DFT results

Within hybrid DFT (HSE06), tetragonal Ga<sub>2</sub>AlPSb<sub>2</sub> in I-4m2, #119 (on the lattice of Ga2AlPAs2) is found to have a computed band gap E<sub>g</sub> of 1.04 eV.

tetragonal Ti<sub>3</sub>Se<sub>2</sub> in I4/mmm, #139 was studied in HSE06+D3(BJ), where its computed band gap E<sub>g</sub> equals 0.00 eV.

Within hybrid DFT (HSE06), tetragonal Sc<sub>2</sub>As in P4/nmm, #129 is found to have a computed band gap E<sub>g</sub> of 0.00 eV.

tetragonal TiIr<sub>4</sub>Al<sub>5</sub> in P4/mmm, #123 was studied in DFT-PBEsol, where its computed band gap E<sub>g</sub> equals 0.00 eV.

Within DFT-PBEsol, tetragonal Al<sub>3</sub>P<sub>2</sub>As in I-4m2, #119 (+1% biaxial strain in the (001) plane) is found to have a computed band gap E<sub>g</sub> of 1.30 eV.

triclinic Ga<sub>6</sub>N<sub>2</sub>P<sub>2</sub>BiSb in P1, #1 was studied in SG4, where its computed band gap E<sub>g</sub> equals 0.00 eV.

triclinic Be<sub>3</sub>Zn<sub>3</sub>Te<sub>4</sub>Se<sub>2</sub> in P1, #1 was studied in DFT-PBEsol (remark: doubtful: it relaxed to a cell whose proportions differ from the given one's by over 8%), where its computed band gap E<sub>g</sub> equals 1.82 eV.

Within optB88-vdW, LuYTl2Te3S in Pm (on the lattice of LaYTl2Te3S) is found to have a computed band gap E<sub>g</sub> of 1.11 eV.

Within WC, orthorhombic AgBiSeF<sub>2</sub> in Cmcm, #63 is found to have a computed band gap E<sub>g</sub> of 1.86 eV.

Within DFT (LDA), trigonal Ga<sub>4</sub>NAs<sub>2</sub>P in P3m1, #156 is found to have a computed band gap E<sub>g</sub> of 0.00 eV.

orthorhombic TiZrTa<sub>2</sub>N<sub>4</sub> in Pmm2, #25 was studied in vdW-DF3-opt2, where its computed band gap E<sub>g</sub> equals 0.00 eV.

Within hybrid DFT (HSE06), tetragonal Na<sub>2</sub>TeCl<sub>2</sub>Br<sub>4</sub> in I4/m, #87 (remark: doubtful: it relaxed to a cell whose proportions differ from the given one's by over 8%) is found to have a computed band gap E<sub>g</sub> of 3.14 eV.

Sr3CaO4 in Cmmm was studied in DSH, where its computed band gap E<sub>g</sub> equals 6.46 eV.

Within hybrid DFT (HSE06), monoclinic CrCo<sub>2</sub>Ni<sub>2</sub> in C2/m, #12 (remark: doubtful: the cell isn't fully relaxed) is found to have a computed band gap E<sub>g</sub> of 0.00 eV.

Within hybrid DFT (HSE06), hexagonal GeHgSeTe in P-6m2, #187 is found to have a computed band gap E<sub>g</sub> of 0.00 eV.

orthorhombic BeZnCd<sub>2</sub>SeTe<sub>3</sub> in Amm2, #38 was studied in hybrid DFT (HSE06), where its computed band gap E<sub>g</sub> equals 1.63 eV.